Computed values

| Compound | Symmetry | System | Functional | Remark | Result |
|---|---|---|---|---|---|
| rhombohedral BaSrPdGa | R3m, no. 160 | - | rev-vdW-DF2 | - | density of states within about 0.2 eV of the Fermi level 1.006 states/eV per atom; mean Fermi velocity 3.143 10⁵ m/s |
| SrPdSi3 | I4mm | (100) surface, 6.4 Å film | DFT (r2SCAN) | doubtful | density of states within about 0.2 eV of the Fermi level 0.397 states/eV per atom |
| VGeSb | - | (100) film, about 7 Å thick (on the ordered crystal's own axes), with Nb for the outermost V | DFT (PBEsol) | - | density of states within about 0.2 eV of the Fermi level 0.856 states/eV per atom; spin polarisation near the Fermi level -0.20 %; largest spin moment on one atom 0.115 μB |
| cubic V2MoFe | Fm-3m, no. 225 | (110) face, slab thickness = 6.2 Å | HISS+SOC | - | density of states within about 0.2 eV of the Fermi level 0.574 states/eV per atom |
| tetragonal Zr2TaGe2 | P4/mbm, no. 127 | (101) face, slab thickness = 9.9 Å | rVV10 | - | density of states within about 0.2 eV of the Fermi level 0.669 states/eV per atom |
| triclinic Mg5Rh4Ga2 | P-1, no. 2 | (001) face, slab thickness = 14.9 Å | DFT (PBEsol) | - | density of states within about 0.2 eV of the Fermi level 0.354 states/eV per atom |
| Ca2MgRh3 | - | (10-10) film, thickness ≈ 10 Å, indices referred to the ordered cell, Ba substituted for the outermost Ca | DFT (PBEsol) | - | density of states within about 0.2 eV of the Fermi level 0.830 states/eV per atom |
| tetragonal PtIn2 | I4/mcm, no. 140 | (101) face, slab thickness = 6.4 Å | DFT (r2SCAN) | - | density of states within about 0.2 eV of the Fermi level 0.476 states/eV per atom |
| Ni6Ge2Si | P-62m | (10-10) surface, 11.1 Å film | DFT (r2SCAN) | - | density of states within about 0.2 eV of the Fermi level 0.507 states/eV per atom |
| Y4AgAl3 | - | (110) film, about 10 Å thick | HISS | - | density of states within about 0.2 eV of the Fermi level 0.465 states/eV per atom |
| MnAl | - | (100) film, about 8 Å thick (on the ordered crystal's own axes), with Ga for the outermost Al | hybrid DFT (HSE06) | - | density of states within about 0.2 eV of the Fermi level 0.327 states/eV per atom; spin polarisation near the Fermi level -22.59 %; largest spin moment on one atom 3.988 μB |
| trigonal Co2In3 | P-3m1, no. 164 | - | DFT (r2SCAN) | - | density of states within about 0.2 eV of the Fermi level 0.580 states/eV per atom; spin polarisation near the Fermi level -52.27 %; largest spin moment on one atom 1.221 μB |
| Ta3Ag2 | - | (110) film, about 7 Å thick, with Au for the outermost Ag | DFT (r2SCAN) | doubtful | density of states within about 0.2 eV of the Fermi level 0.704 states/eV per atom |
| Mg2YAs2 | - | (11-20) film, about 11 Å thick (on the ordered crystal's own axes), with Al for the outermost Mg | BLYP | - | density of states within about 0.2 eV of the Fermi level 0.227 states/eV per atom |
| cubic CrFeCoGa | F-43m, no. 216 | - | DFT (r2SCAN) | doubtful | density of states within about 0.2 eV of the Fermi level 0.279 states/eV per atom; mean Fermi velocity 1.608 10⁵ m/s; spin polarisation near the Fermi level 85.02 %; largest spin moment on one atom 2.363 μB |
| monoclinic LaPdAuSn2 | P2_1/m, no. 11 | (010) face, slab thickness = 6.9 Å | DFT (r2SCAN) | doubtful | density of states within about 0.2 eV of the Fermi level 0.556 states/eV per atom |
| LaNiCu2 | P-1 | (001) surface, 18.0 Å film | r2SCAN+rVV10 | - | density of states within about 0.2 eV of the Fermi level 0.565 states/eV per atom |
| tetragonal Mg8La | I4/mmm, no. 139 | (110) face, slab thickness = 6.8 Å | optB88-vdW | - | density of states within about 0.2 eV of the Fermi level 0.528 states/eV per atom |
| tetragonal LaPdGeP | P4/nmm, no. 129 | (100) face, slab thickness = 8.3 Å | hybrid DFT (HSE06) | - | density of states within about 0.2 eV of the Fermi level 0.324 states/eV per atom |
| Nb5Ga3 | - | (101) film, ~11 Å thick | HISS | - | density of states within about 0.2 eV of the Fermi level 0.589 states/eV per atom |
| tetragonal ZrTiZnGa | I-4m2, no. 119 | (100) face, slab thickness = 8.3 Å | DFT-LDA | - | density of states within about 0.2 eV of the Fermi level 1.065 states/eV per atom |
| TaSeTe | P3m1 | - | DFT-LDA | - | density of states within about 0.2 eV of the Fermi level 0.636 states/eV per atom; mean Fermi velocity 4.580 10⁵ m/s |
| trigonal V2Ru | P-3m1, no. 164 | (11-20) face, slab thickness = 10.3 Å | HSE12s | - | density of states within about 0.2 eV of the Fermi level 0.773 states/eV per atom |
| TaW4Ir5 | P4/mmm | - | v2-sregTM | - | density of states within about 0.2 eV of the Fermi level 0.516 states/eV per atom |